Calculated properties

cubic ruthenium aluminide (space group Pm-3m), substitutional Nb on the Ru sublattice at an anti-phase boundary on (110), 1/2[1-11] translation, with the structure then moved off ideal parallel to the fault plane; r2SCAN meta-GGA; dNN(Nb), site closest to fault plane 2.65 Å; distance between Nb and its closest neighboring atom, far from the fault 2.764 Å; ΔV_rel at a site remote from the fault plane 7.2 Å3